{"compound": "MgMnSe2", "space_group": "P-4m2", "system": "+1% biaxial strain in the (001) plane", "method": "DFT-PBEsol", "mean electron mass [electron masses]": 1.95}